First-principles data

With DFT-r2SCAN, we obtain for cubic ruthenium monosilicide (Pm-3m) (stretched along [111], otherwise unconstrained) (remark: past the first instability in r2SCAN) an interatomic distance of the most elongated Ru-Si neighbor pair at 25% strain in tension of 3.154 Å, an interatomic distance of the most elongated Ru-Si neighbor pair at 27.5% strain in tension of 3.217 Å, an interatomic distance of the most elongated Ru-Si neighbor pair at 30% strain in tension of 3.280 Å and an interatomic distance of the most elongated Ru-Si neighbor pair at 32.5% strain in tension of 3.343 Å.